DFT results

hexagonal MoC (11-20) contact to orthorhombic AlGaN2 (100) [wurtzite (11-20)] by r2SCAN+rVV10 with HSE06 band edges (remark: this method failed a lab check: a barrier's change between two metals on one substrate) -> electron injection barrier 1.04 eV, hole injection barrier 3.35 eV
TiSi2 on a GaAs (110) substrate by r2SCAN with HSE06 band edges (remark: this method failed a lab check: a barrier's change between two contacts on one III–V crystal; this method failed a lab check: a barrier's change between two nitrides or other such compounds on Si or Ge) -> electron injection barrier 0.57 eV, hole injection barrier 0.65 eV [measured: TiSi2 on GaAs: Schottky barrier for electrons 0.76 eV (after RTA, ideality factor 1.09)]
B2 PrMg (110) deposited on orthorhombic P (010) by r2SCAN+rVV10 (remark: this method failed a lab check: work of separation) -> work of interfacial separation 1.43 J m-2
monoclinic ZrTe3 (001) deposited on hexagonal NbN (10-11) by r2SCAN+rVV10 -> work of interfacial separation 2.22 J m-2, shortest interatomic distance across the interface 2.78 angstrom, ΔΦ (ZrTe3 relative to NbN) 1.15 eV
orthorhombic Nb2C (100) deposited on chalcopyrite-type CuPN2 (110) by r2SCAN+rVV10 -> shortest interatomic distance across the interface 1.96 angstrom, potential step due to the interface dipole -1.79 eV
tetragonal Bi2OS2 (001) deposited on tetragonal ZrO2 (001) by r2SCAN+rVV10 -> work of interfacial separation 0.39 J m-2, shortest interatomic distance across the interface 2.75 angstrom, potential step due to the interface dipole -0.26 eV
Fm-3m HfO2(111) on monolayer MoS2 by r2SCAN+rVV10 (remark: it rests on a soft mode; this method missed its lab check) -> out-of-plane static dielectric constant of the film 34.6
δ-Ni2Si (001) deposited on rhombohedral GeTe (11-20) by r2SCAN+rVV10 -> shortest interatomic distance across the interface 2.29 angstrom, potential step due to the interface dipole -0.23 eV
rock-salt MgO (100) on a tetragonal LaOBr (001) substrate by r2SCAN+rVV10 with HSE06 band edges -> valence band offset Ev(MgO) − Ev(LaOBr) 1.60 eV, conduction band offset Ec(MgO) − Ec(LaOBr) 3.27 eV
monoclinic HfS3 (001) on a tetragonal CdZnTe2 (112) [zincblende (110)] substrate by r2SCAN+rVV10 with HSE06 band edges -> valence band offset Ev(HfS3) − Ev(CdZnTe2) -1.29 eV, conduction band offset Ec(HfS3) − Ec(CdZnTe2) -0.89 eV
cubic YPt3 (110) deposited on rhombohedral BiFeO3 (11-20) by r2SCAN+rVV10 -> shortest interatomic distance across the interface 2.11 angstrom
hexagonal BN (0001) deposited on hexagonal GaN (0001)A by r2SCAN+rVV10 -> work of separation (WoS) 0.58 J m-2, shortest interatomic distance across the interface 1.58 angstrom, interface dipole barrier 0.75 eV
Bi (01-12)/single-layer PtTe2 by r2SCAN+rVV10 with HSE06 band edges (remark: this method failed a lab check: a barrier's change between two contacts, against spectra) -> electron injection barrier 0.578 eV, hole injection barrier 0.074 eV
Sb (0001)/single-layer WS2 by r2SCAN+rVV10 -> unrelaxed separation energy per unit area 0.254 J m-2, equilibrium interlayer distance deq 3.45 angstrom, contact work function 4.209 eV, vacuum level (VL) shift due to the added sheet -0.002 eV
tetragonal MnIr (112) contact to orthorhombic Bi2SiO5 (110) by r2SCAN+rVV10 with HSE06 band edges (remark: this method failed a lab check: a barrier's change between two metals on one substrate) -> hole injection barrier 2.41 eV
tetragonal ZnGeP2 (110) on a tetragonal CuInS2 (110) substrate by HSE06 (remark: not checked against measurements) -> valence band offset Ev(ZnGeP2) − Ev(CuInS2) 0.13 eV, conduction band offset Ec(ZnGeP2) − Ec(CuInS2) 0.80 eV
TiPt3 on GaAs(001) by r2SCAN with HSE06 band edges (remark: this method failed its lab check) -> electron injection barrier 0.83 eV, hole injection barrier 0.39 eV
Ta2O5/single-layer MoSe2 insulator-semiconductor interface by dielectric-dependent PBE0 (remark: a learned potential made the glass; this method failed its lab check) -> calculated insulator band gap 5.679 eV
kesterite Cu2ZnGeTe4 (001) on a cubic AlP (100) substrate by r2SCAN+rVV10 with HSE06 band edges -> valence band offset Ev(Cu2ZnGeTe4) − Ev(AlP) 0.87 eV, conduction band offset Ec(Cu2ZnGeTe4) − Ec(AlP) -1.00 eV
amorphous SiO2/largely crystalline HfO2 with a layer of Ti-Mg oxide containing 75% Ti and 25% Mg by r²SCAN (remark: a learned potential made the glass) -> ΔVT -0.209 V, increase in total thickness (Δd) 2.205 angstrom, E_form per cation w.r.t. crystalline oxide 0.119 eV
MgB2 on a 4H-SiC (0001) substrate by r²SCAN -> interface energy 1.04 J m-2
Mo3Os on an InAlAs2 (110) substrate by r2SCAN with HSE06 band edges (remark: this method failed its lab check) -> electron injection barrier 0.58 eV, hole injection barrier 0.78 eV
amorphous TiO2 on InAs by r2SCAN with hybrid band edges (remark: a learned potential made the glass; this method failed its lab check) -> conduction band offset (TiO2 relative to InAs) 1.914 eV, valence band offset (barrier for holes) 2.511 eV
orthorhombic Ni3B (010) contact to zinc-blende BeTe (110) by r2SCAN+rVV10 with HSE06 band edges (remark: this method failed a lab check: a barrier's change between two metals on one substrate) -> electron injection barrier 1.46 eV, hole injection barrier 0.92 eV